{"formula": "monoclinic W2S3Se", "sg": "P2/m, #10", "case": "two-dimensional (2D) nanosheet, 2-layer", "xc": "DFT-LDA", "remark": "doubtful", "electron effective mass m* [m₀]": 0.65}
{"formula": "rhombohedral Li2TaNbO6", "sg": "R-3, #148", "xc": "DFT (PBEsol)", "average high-frequency dielectric constant": 6.071, "direction-averaged n(0)": 2.464, "birefringence (n_e − n_o)": 0.119}
{"formula": "tetragonal In5P3Bi2", "sg": "I-4m2, #119", "case": "Si atom occupying an In lattice site (Si_In) (site 3 of 3), with 10% silicon", "xc": "DFT (r2SCAN)", "DOS within ~0.4 eV of E_F [states/eV per atom]": 0.110}
{"formula": "BaAg2TiS4", "sg": "I222", "case": "(010) surface, 7.0 Å film", "xc": "PET-OMat-S (machine-learned potential)", "surface formation energy [J m-2]": 0.16}
{"formula": "trigonal CdHgTe2(11-20)", "sg": "P3m1, #156", "case": "film 6.9 angstroms in thickness", "xc": "DFT (r2SCAN)", "surface formation energy [J m-2]": 0.19}
{"formula": "tetragonal LiSbTe2", "sg": "P-421m, #113", "xc": "hybrid DFT (HSE06)", "calculated energy band gap [eV]": 0.00}
{"formula": "monoclinic HfTaSe4", "sg": "P2/m, #10", "xc": "vdW-DF-cx", "atomic volume [Å3/atom]": 23.2}
{"formula": "LiCd", "case": "(111)-oriented slab, t ≈ 8 Å, outermost Cd atoms replaced with Zn", "xc": "DFT (PBE)", "work function [eV]": 2.67}